Computed values

ordered ZnS$_{0.75}$Te$_{0.25}$ (R3m), uniaxial ε_[0001] = -4.5%, ε$_{⊥}$ = 0 | DFT-LDA | E(ε) − E(0) 19.18 meV/atom | uniaxial stress (tension positive) -6.613 GPa
ordered Mg$_{0.4}$Cd$_{0.6}$S (R$\bar{3}$m), +2% (10$\bar{1}$0) biaxial strain | PET-OMAD-S+D3(BJ) (machine-learned potential) | E(ε) − E(0) 6.709 meV/atom | mean in-plane normal stress in the tension-positive convention 2.896 GPa
layered hexagonal MgMoN$_{2}$, uniaxial strain ε = +2% along [0001] | BEEF-vdW | E(ε) − E(0) 5.735 meV/atom | uniaxial stress (tension positive) 9.470 GPa
wurtzite CdO (P63mc), -1% uniaxial strain along [1-100] | vdW-DF | E(ε) − E(0) 0.266 meV/atom | uniaxial stress (tension positive) -0.500 GPa
CdMg$_{3}$S$_{2}$Te$_{2}$ (Pm), +0.75% (001) biaxial strain | DFT (PBEsol) | E(ε) − E(0) 0.747 meV/atom | mean in-plane normal stress in the tension-positive convention 0.566 GPa
CdZnSeTe (Pmm2), +3% (001) biaxial strain | Stillinger-Weber (force field) | E(ε) − E(0) 11.32 meV/atom | mean in-plane normal stress in the tension-positive convention 2.140 GPa
YSH (P6$_{3}$/mmc), -1% (11$\bar{2}$0) biaxial strain | SCAN+rVV10 | E(ε) − E(0) 2.602 meV/atom | mean in-plane normal stress in the tension-positive convention -2.290 GPa
HfNiP (P-6m2), +2.4% biaxial strain in the (0001) plane | PET-OMAD-S (machine-learned potential) | E(ε) − E(0) 17.68 meV/atom | mean in-plane normal stress in the tension-positive convention 8.151 GPa
ordered BaS$_{0.5}$Se$_{0.5}$ (R$\bar{3}$m), uniaxial strain ε = -2.4% along [0001] | PET-OMAD-S+D3(BJ) (machine-learned potential) | E(ε) − E(0) 2.230 meV/atom | uniaxial stress (tension positive) -0.885 GPa
half-Heusler ZrCoAs, -2.4% (001) biaxial strain | DFT (PBEsol) | E(ε) − E(0) 20.42 meV/atom | mean in-plane normal stress in the tension-positive convention -8.754 GPa
B$_{2}$NP (P$\bar{4}$m2), +3% (110) biaxial strain | DFT (r2SCAN) | E(ε) − E(0) 25.43 meV/atom | mean in-plane normal stress in the tension-positive convention 15.36 GPa
YScIn2N4 (P4mm), +1% biaxial strain in the (001) plane | DFT (PBEsol) | E(ε) − E(0) 2.230 meV/atom | mean in-plane normal stress in the tension-positive convention 2.752 GPa
Sr3PbSe4 (P4/mmm), -1% biaxial strain in the (001) plane | SevenNet-0+D3(BJ) (machine-learned potential) | E(ε) − E(0) 2.124 meV/atom | mean in-plane normal stress in the tension-positive convention -1.179 GPa
ordered Sc$_{0.75}$In$_{0.25}$N (I4/mmm), uniaxial strain ε = -2% along [001] | PET-OMAD-S (machine-learned potential) | E(ε) − E(0) 4.691 meV/atom | uniaxial stress (tension positive) -6.622 GPa
CsCuS (Cmcm), uniaxial strain ε = -1.2% along [010] | DFT (r2SCAN) | E(ε) − E(0) 0.387 meV/atom | uniaxial stress (tension positive) -0.304 GPa
Cd$_{3}$Zn$_{2}$Se$_{2}$Te$_{3}$ (R3m), -0.75% (0001) biaxial strain | r2SCAN+D3(BJ) | E(ε) − E(0) 0.932 meV/atom | mean in-plane normal stress in the tension-positive convention -0.685 GPa
HfNb$_{2}$N (P4/nmm), +3% (001) biaxial strain | PET-MAD-S 1.6 (machine-learned potential) | E(ε) − E(0) 18.05 meV/atom | mean in-plane normal stress in the tension-positive convention 6.077 GPa
rock-salt tin telluride (Fm$\bar{3}$m), (111) in-plane biaxial strain of +2%, no out-of-plane cell relaxation | DFT (PBEsol) | E(ε) − E(0) 7.193 meV/atom | mean in-plane normal stress in the tension-positive convention 1.945 GPa
ordered Sn$_{0.875}$Si$_{0.125}$ (R3m), -0.75% (11$\bar{2}$0) biaxial strain | PET-OMAD-S (machine-learned potential) | E(ε) − E(0) 0.884 meV/atom | mean in-plane normal stress in the tension-positive convention -0.577 GPa
ilmenite-type zinc metagermanate (R$\bar{3}$), -2.4% (0001) biaxial strain | DFT (r2SCAN) | E(ε) − E(0) 17.42 meV/atom | mean in-plane normal stress in the tension-positive convention -12.07 GPa
ordered InSe$_{0.5}$S$_{0.5}$ (Cm), uniaxial ε_[010] = +2%, ε$_{⊥}$ = 0 | MACE-MPA-0+D3(BJ) (machine-learned potential) | E(ε) − E(0) 2.447 meV/atom | uniaxial stress (tension positive) 1.541 GPa
tetradymite-type Bi$_{2}$Te$_{2}$Se, +3.6% [11$\bar{2}$0]/[1$\bar{1}$00] shear strain | rev-vdW-DF2 | E(ε) − E(0) 3.624 meV/atom | tangential stress 0.953 GPa
GaAlN2 (P3m1), +1.2% biaxial strain in the (10-10) plane | DFT (r2SCAN) | E(ε) − E(0) 3.957 meV/atom | mean in-plane normal stress in the tension-positive convention 4.918 GPa
ScAuO$_{2}$ (P6$_{3}$/mmc), +1% (0001) biaxial strain | PET-OMat-S (machine-learned potential) | E(ε) − E(0) 1.552 meV/atom | mean in-plane normal stress in the tension-positive convention 1.774 GPa